DFT (LDA) run on rhombohedral Bi1 Sb1 (space group R3m, No. 160) (remark: doubtful: it includes the strain energy of another functional's geometry) finished: mixing energy relative to Bi and Sb in the R3̄m structure = -2.895 meV per atom